Simulation summary

1. N2H4 adsorbed on Ru(0001) precovered with 3.1 Me-amd per nm², 1.59 nm² cell, Me-amd: N,N'-dimethylacetamidinate: rev-vdW-DF2 (remark: this method missed its lab check on clean surfaces; the clean surface's cell may differ in width) ΔΔE_ads vs. clean surface (positive = weaker binding) 1.05 eV
2. AlH(CH3) adsorbed on Al/Rh-terminated RhAl(110) precovered with 3.0 CH2CHCH2 per nm², 1.01 nm² cell: r²SCAN+rVV10//rev-vdW-DF2 (remark: the same calculation in rev-vdW-DF2 missed its lab check on clean surfaces; a bond is so stretched that an adsorbate may be little more than its pieces) ΔΔE_ads vs. clean surface (positive = weaker binding) 0.25 eV
3. AlH(CH₃)₂ on Al/Ir-terminated IrAl(110) with 7.8 preadsorbed CH₃ per nm², simulation cell of 1.02 nm² in the surface plane: optB88-vdW//rev-vdW-DF2 (remark: the same calculation in rev-vdW-DF2 missed its lab check on clean surfaces; an adsorbed state may be short-lived; a bond is so stretched that an adsorbate may be little more than its pieces; it may split as it lands; it binds differently on the clean surface) ΔΔE_ads vs. clean surface (positive = weaker binding) 2.18 eV
4. HCO/Ir(211) with 1.6 acac nm⁻² preadsorbed, 1.82 nm² cell, acac: acetylacetonate: r²SCAN+rVV10//rev-vdW-DF2 (remark: the same calculation in rev-vdW-DF2 missed its lab check on clean surfaces; the layer has a lower arrangement that the search missed; the search may have missed a lower arrangement of the layer; the clean surface's cell may differ in width) ΔΔE_ads vs. clean surface (positive = weaker binding) 0.05 eV
5. HCOOH/Mo(110) with 2.3 EtCp nm⁻² preadsorbed, simulation cell of 1.75 nm² in the surface plane: optB88-vdW//rev-vdW-DF2 (remark: the same calculation in rev-vdW-DF2 missed its lab check on clean surfaces; the clean surface's cell may differ in width) ΔΔE_ads vs. clean surface (positive = weaker binding) 0.16 eV
6. SiHI₂ on Co/Si-terminated CoSi(100) with 3.2 Me-amd nm⁻² preadsorbed, 1.56 nm² cell, Me-amd: N,N'-dimethylacetamidinate: optB88-vdW//rev-vdW-DF2 (remark: the same calculation in rev-vdW-DF2 missed its lab check on clean surfaces; the layer has a lower arrangement that the search missed; the clean surface's cell may differ in width) ΔΔE_ads vs. clean surface (positive = weaker binding) 1.07 eV
7. Al(CH3CH(CH2)CH3)3 adsorbed on Al/Ni-terminated NiAl(110) precovered with 1.2 iPr-amd per nm², 1.64 nm² cell, iPr-amd: N,N'-diisopropylacetamidinate: RPBE//rev-vdW-DF2 (remark: the same calculation in rev-vdW-DF2 missed its lab check on clean surfaces; it may split as it lands; an adsorbed state may be short-lived; it binds differently on the clean surface) ΔΔE_ads vs. clean surface (positive = weaker binding) 0.41 eV
8. Al(CH₃)₃ adsorbed on the Al-terminated (110) face of Al₃Ta after preadsorption of 8.6 CH₃O species per nm², simulation cell of 1.4 nm² in the surface plane: r²SCAN+rVV10//rev-vdW-DF2 (remark: the same calculation in rev-vdW-DF2 missed its lab check on clean surfaces; an adsorbed state may be short-lived; the layer has a lower arrangement that the search missed; it binds differently on the clean surface) ΔΔE_ads vs. clean surface (positive = weaker binding) 0.88 eV
9. RhH(PF₃)₄ adsorbed on CO-precovered Rh(111) with 5.7 CO per nm², simulation cell of 1.57 nm² in the surface plane: rev-vdW-DF2 (remark: this method missed its lab check on clean surfaces; it binds differently on the clean surface) ΔΔE_ads vs. clean surface (positive = weaker binding) 0.13 eV
10. CoCl₂* on Al/Co-terminated CoAl(110) precovered with 6.6 H*/nm², simulation cell of 0.91 nm² in the surface plane: optB88-vdW//rev-vdW-DF2 (remark: the same calculation in rev-vdW-DF2 missed its lab check on clean surfaces; it may split as it lands) ΔΔE_ads vs. clean surface (positive = weaker binding) 0.25 eV
11. SiH₃SiH₂SiH₂ on silicon-terminated tetragonal MoSi₂(112) with a pre-existing C₆H₆ coverage of 1.8 per nm², simulation cell of 1.65 nm² in the surface plane: RPBE//rev-vdW-DF2 (remark: the same calculation in rev-vdW-DF2 missed its lab check on clean surfaces; an adsorbed state may be short-lived; the clean surface's cell may differ in width) ΔΔE_ads vs. clean surface (positive = weaker binding) 0.40 eV
12. TaI₅ adsorbed on H-precovered (13.8 nm⁻²) Si-terminated TaSi₂(10-12), simulation cell of 1.53 nm² in the surface plane: rev-vdW-DF2 (remark: this method missed its lab check on clean surfaces; an adsorbed state may be short-lived; the clean surface was searched harder than the layer; it binds differently on the clean surface) ΔΔE_ads vs. clean surface (positive = weaker binding) 1.55 eV